Simulation summary

HSE06 gives fluorine substituting for oxygen in RbNdO2 (space group No. 166) (remark: 4f levels left out) a HSE06 defect acceptor level above the VBM of 4.84 eV.